Simulation summary

DFT (r2SCAN) run on Ag_i in amorphous TiO₂, in charge state +2, E_F = (E_VBM + E_CBM)/2, averaged over the most favourable site per cell (remark: not checked against measurements; a learned potential made the glass; charge or spin leaves the guest in some cells) finished: dissolution energy relative to bulk Ag = 0.59 eV, solution energy relative to an isolated Ag atom = -2.28 eV
DFT (r2SCAN) run on ZrB2 [P6/mmm], Os on B's site, rich limits set by the pure elements or spontaneous vacancies, ignoring other compounds (remark: not checked against measurements; may not be converged with the cell's size) finished: solution energy of Os under Zr-rich conditions, relative to bulk Os = 4.78 eV, solution energy of Os under B-rich conditions, relative to bulk Os = 6.38 eV